DFT results

Li2SrTa2Te7 [I4/mmm] by SevenNet-l3i5 (machine-learned potential) -> ΔEf -0.5 eV atom⁻¹
Ba₂SrTi₃O₉ [Cmmm, no. 65] by PBE (remark: doubtful: it includes the strain energy of another functional's geometry) -> ΔEf -3.1 eV atom⁻¹
PbSe [Pm-3m] by PET-MAD-S 1.6 (machine-learned potential) (remark: doubtful: it includes the strain energy of another functional's geometry) -> ΔEf -0.4 eV atom⁻¹; vs observed: PbSe (Fm-3m): formation enthalpy = -102.9 kJ/mol (298 K)
spinel CuCr₂Se₄ by WC (remark: doubtful: it includes the strain energy of another functional's geometry) -> ΔEf -0.5 eV atom⁻¹
WSeTe [P-3m1, no. 164] by PBE (remark: doubtful: it includes the strain energy of another functional's geometry) -> ΔEf -0.3 eV atom⁻¹
MnAu [R-3m, no. 166] by PBEsol (remark: not the ground state) -> ΔEf 0.3 eV atom⁻¹
HfSi4C3Ge2 [I-4m2] by PBEsol -> ΔEf 0.2 eV atom⁻¹
TiTaNi₂Al₄ [Pmm2, no. 25] by PBE (remark: doubtful: it includes the strain energy of another functional's geometry) -> ΔEf -0.3 eV atom⁻¹
aluminium antimonide by PBE -> ΔEf -0.2 eV atom⁻¹; vs observed: formation enthalpy = -50.2 kJ/mol
MoNbTe4 [P-6m2] by rev-vdW-DF2 -> ΔEf -0.3 eV atom⁻¹
BaAl₂ZrO₆ [P4/mmm, no. 123] by PBE -> ΔEf -2.9 eV atom⁻¹
Co₇Sn₄ [P-6m2, no. 187] by PBE -> ΔEf 0.1 eV atom⁻¹